Computed values

Q: What does MACE-MPA-0 (machine-learned potential) give for VNbZrHfN4 [P1, No. 1]?
A: The ΔE_mix vs. Cm Hf2NbVN4 and Cm Zr2NbVN4 is -0.917 meV per atom.

Q: What does HSE06 hybrid DFT give for ordered Hf1.5Zr0.5NbVN4 [P1, No. 1] (remark: doubtful: the cells may differ in a second way, such as a distortion that only some of them made, so their differences needn't come from the stated change)?
A: The ΔE_mix vs. Cm Hf2NbVN4 and Cm Zr2NbVN4 is -7.194 meV per atom.